junction between Al$_{0.4375}$Ga$_{0.5625}$As$_{0.625}$Sb$_{0.375}$ and Al$_{0.375}$In$_{0.625}$As, pseudomorphic on InP(001)
functional: HSE06 with spin–orbit coupling
conduction band discontinuity ΔE$_c$ (positive if higher in Al0.375In0.625As): -0.462 eV
valence band discontinuity ΔE$_v$ (positive if higher in Al$_{0.4375}$Ga$_{0.5625}$As$_{0.625}$Sb$_{0.375}$): 0.338 eV
theoretical energy gap of Al$_{0.4375}$Ga$_{0.5625}$As$_{0.625}$Sb$_{0.375}$: 1.27 eV
theoretical energy gap of Al0.375In0.625As: 1.15 eV

junction between Sn$_{0.125}$Ge$_{0.875}$ and Ge$_{0.9375}$Si$_{0.0625}$, pseudomorphic on Si$_{0.5}$Ge$_{0.5}$(001)
functional: HSE06 with spin–orbit coupling
conduction band discontinuity ΔE$_c$ (positive if higher in Ge0.9375Si0.0625): 0.125 eV
valence band discontinuity ΔE$_v$ (positive if higher in Sn0.125Ge0.875): 0.321 eV
theoretical energy gap of Ge0.9375Si0.0625: 0.741 eV

junction between silicon and Ge$_{0.75}$Si$_{0.25}$, pseudomorphic on Si$_{0.75}$Ge$_{0.25}$(001)
functional: HSE06 with spin–orbit coupling
conduction band discontinuity ΔE$_c$ (positive if higher in Ge0.75Si0.25): 0.428 eV
valence band discontinuity ΔE$_v$ (positive if higher in Si): -0.661 eV
theoretical energy gap of Si: 0.961 eV
theoretical energy gap of Ge0.75Si0.25: 0.728 eV

GaAs0.4375Sb0.5625/GaSb on GaAs0.25Sb0.75(001)
functional: HSE06 with spin–orbit coupling
conduction band discontinuity ΔE$_c$ (positive if higher in GaSb): 0.433 eV
valence band discontinuity ΔE$_v$ (positive if higher in GaAs$_{0.4375}$Sb$_{0.5625}$): -0.256 eV
theoretical energy gap of GaAs$_{0.4375}$Sb$_{0.5625}$: 0.502 eV
theoretical energy gap of GaSb: 0.679 eV

junction between In$_{0.1875}$Al$_{0.125}$Ga$_{0.6875}$As and In$_{0.125}$Al$_{0.875}$As$_{0.8125}$P$_{0.1875}$, pseudomorphic on GaAs(001)
functional: HSE06 with spin–orbit coupling
conduction band discontinuity ΔE$_c$ (positive if higher in In$_{0.125}$Al$_{0.875}$As$_{0.8125}$P$_{0.1875}$): 0.179 eV
valence band discontinuity ΔE$_v$ (positive if higher in In$_{0.1875}$Al$_{0.125}$Ga$_{0.6875}$As): 0.518 eV
theoretical energy gap of In$_{0.1875}$Al$_{0.125}$Ga$_{0.6875}$As: 1.23 eV
theoretical energy gap of In$_{0.125}$Al$_{0.875}$As$_{0.8125}$P$_{0.1875}$: 1.93 eV

Al0.5Ga0.5Sb/In0.6875Al0.3125As0.8125Sb0.1875 on In0.9375Al0.0625As(110)
functional: HSE06 with spin–orbit coupling
conduction band discontinuity ΔE$_c$ (positive if higher in In$_{0.6875}$Al$_{0.3125}$As$_{0.8125}$Sb$_{0.1875}$): -0.864 eV
valence band discontinuity ΔE$_v$ (positive if higher in Al$_{0.5}$Ga$_{0.5}$Sb): 0.468 eV
theoretical energy gap of Al$_{0.5}$Ga$_{0.5}$Sb: 1.08 eV
theoretical energy gap of In$_{0.6875}$Al$_{0.3125}$As$_{0.8125}$Sb$_{0.1875}$: 0.682 eV

Sr0.5Pb0.5GeO3/LaAlO3 on Sr0.5Pb0.5GeO3(001)
functional: a dielectric-dependent hybrid with spin–orbit coupling
remark: this method failed a lab check: barrier for electrons
conduction band discontinuity ΔE$_c$ (positive if higher in LaAlO$_3$): 3.53 eV

junction between Ge$_{0.59375}$Si$_{0.40625}$ and germanium, pseudomorphic on Si$_{0.4375}$Ge$_{0.5625}$(001)
functional: HSE06 with spin–orbit coupling
conduction band discontinuity ΔE$_c$ (positive if higher in Ge): 0.158 eV
valence band discontinuity ΔE$_v$ (positive if higher in Ge0.59375Si0.40625): -0.422 eV
theoretical energy gap of Ge0.59375Si0.40625: 0.952 eV
theoretical energy gap of Ge: 0.688 eV

junction between Zn$_{0.5}$Mg$_{0.5}$S$_{0.4375}$Se$_{0.5625}$ and Zn$_{0.75}$Cd$_{0.1875}$Mg$_{0.0625}$Se, pseudomorphic on ZnSe(001)
functional: HSE06 with spin–orbit coupling
conduction band discontinuity ΔE$_c$ (positive if higher in Zn$_{0.75}$Cd$_{0.1875}$Mg$_{0.0625}$Se): -0.426 eV
valence band discontinuity ΔE$_v$ (positive if higher in Zn$_{0.5}$Mg$_{0.5}$S$_{0.4375}$Se$_{0.5625}$): -0.639 eV
theoretical energy gap of Zn$_{0.5}$Mg$_{0.5}$S$_{0.4375}$Se$_{0.5625}$: 3.18 eV
theoretical energy gap of Zn$_{0.75}$Cd$_{0.1875}$Mg$_{0.0625}$Se: 2.12 eV

junction between indium arsenide and Al$_{0.625}$In$_{0.375}$As, pseudomorphic on In$_{0.77}$Ga$_{0.23}$As(001)
functional: HSE06 with spin–orbit coupling
conduction band discontinuity ΔE$_c$ (positive if higher in Al0.625In0.375As): 0.820 eV
valence band discontinuity ΔE$_v$ (positive if higher in InAs): 0.264 eV
theoretical energy gap of InAs: 0.315 eV
theoretical energy gap of Al0.625In0.375As: 1.40 eV

junction between germanium and Ge$_{0.71875}$Si$_{0.28125}$, pseudomorphic on Si$_{0.125}$Ge$_{0.875}$(110)
functional: HSE06 with spin–orbit coupling
conduction band discontinuity ΔE$_c$ (positive if higher in Ge0.71875Si0.28125): 0.0222 eV
valence band discontinuity ΔE$_v$ (positive if higher in Ge): 0.238 eV
theoretical energy gap of Ge: 0.676 eV
theoretical energy gap of Ge0.71875Si0.28125: 0.936 eV

junction between InP0.75As0.25 and In0.875Ga0.125As0.5P0.5, pseudomorphic on InP0.75As0.25(001)
functional: HSE06 with spin–orbit coupling
conduction band discontinuity ΔE$_c$ (positive if higher in In$_{0.875}$Ga$_{0.125}$As$_{0.5}$P$_{0.5}$): -0.112 eV
valence band discontinuity ΔE$_v$ (positive if higher in InP0.75As0.25): -0.114 eV
theoretical energy gap of InP0.75As0.25: 1.08 eV
theoretical energy gap of In$_{0.875}$Ga$_{0.125}$As$_{0.5}$P$_{0.5}$: 0.855 eV